## In23.3Al7.9Zn7.9Ga2.5O58.4 glass
r2SCAN with HSE06's shift results
remark: a learned potential made the glass
n(633 nm): 2.011

## Sn20.8In15.1O64.2 glass
r2SCAN with HSE06's shift results
remark: a learned potential made the glass
n(633 nm): 2.088